Calculated properties

beta-gallium(III) oxide, Be_Ga-S_O complex, charge state +3, 6-fold coordinated Ga site and 4-fold coordinated O site, C1 symmetry but close to Cs | RPBE at r2SCAN's lattice (remark: the structure may be metastable in r2SCAN) | interatomic distance d_S–O from the defect S, averaged over 2 adjacent O atoms: 1.595 Å | d_min(Be–O) at the defect: 1.579 Å